First-principles data

Within r2SCAN+rVV10, CsY16Ni14Bi14Te4 (Pm) is found to have a flatness of the crystal's equilibrium form of 4.93, a fractional area of the dominant set of symmetry-equivalent faces on the Wulff polyhedron of 73 %, a ⟨γ⟩_Wulff of 0.48 J m-2 and a 5 nm particle formation energy of -0.724 eV/atom.
Within r2SCAN+rVV10, Zn4CuLaSr3Na2Si5 (R3m) is found to have a flatness of the crystal's equilibrium form of 4.9, a fractional area of the dominant set of symmetry-equivalent faces on the Wulff polyhedron of 70 %, a ⟨γ⟩_Wulff of 0.49 J m-2, a 5 nm particle formation energy of -0.301 eV/atom and a Wulff shape sphericity Ψ of 0.63.
Within DFT-r2SCAN, Ti35N36 (P2/m) is found to have a flatness of the crystal's equilibrium form of 1.05 and a fractional area of the dominant set of symmetry-equivalent faces on the Wulff polyhedron of 36 %.
CuNa3F6 (R-3) was studied in r2SCAN+U, where its flatness of the crystal's equilibrium form equals 1 and its crystal elongation from the Wulff construction equals 1.04.
MnK6Se4 (P6_3mc) was studied in r2SCAN+rVV10, where its flatness of the crystal's equilibrium form equals 1 and its ⟨γ⟩_Wulff equals 0.37 J m-2.
V14Cd3C7 (R3m) was studied in DFT-r2SCAN, where its flatness of the crystal's equilibrium form equals 4.51, its fractional area of the dominant set of symmetry-equivalent faces on the Wulff polyhedron equals 70 %, its ⟨γ⟩_Wulff equals 1.13 J m-2 and its 5 nm particle formation energy equals -0.289 eV/atom.
Within r2SCAN+rVV10, CsSc13In12Hf5Se36 (P2/m) is found to have a flatness of the crystal's equilibrium form of 3.04 and a fractional area of the dominant set of symmetry-equivalent faces on the Wulff polyhedron of 62 %.
AlInSe3 (P6_1) was studied in r2SCAN+rVV10, where its flatness of the crystal's equilibrium form equals 1.
Within DFT-r2SCAN, W3AlScO12 (P2_13) (remark: with most of the surface rearranged) is found to have a flatness of the crystal's equilibrium form of 1, a crystal elongation from the Wulff construction of 1 and a Wulff shape sphericity Ψ of 0.94.
Within DFT-r2SCAN, Zr3HfO8 (P1) is found to have a flatness of the crystal's equilibrium form of 1.12, a fractional area of the dominant set of symmetry-equivalent faces on the Wulff polyhedron of 22 % and a Wulff shape sphericity Ψ of 0.88.
Si4O7Te (Cmc21) was studied in DFT-r2SCAN (remark: with most of the surface rearranged), where its flatness of the crystal's equilibrium form equals 1.17.